When tetragonal ScGe2TaO8 (space group I-4m2) is calculated with PBEsol, the volume is 11.2 Å³/atom.
We ran r2SCAN on cubic MgZrPdIn (space group F-43m) and found that its volume is 19.3 Å³/atom.
We ran PBEsol on tetragonal Ag9Cu (space group P4/m) and found that its volume is 16.2 Å³/atom.
When hexagonal Ti4InGeC2 (space group P-6m2) is calculated with SevenNet-0 (machine-learned potential), the volume is 14.3 Å³/atom.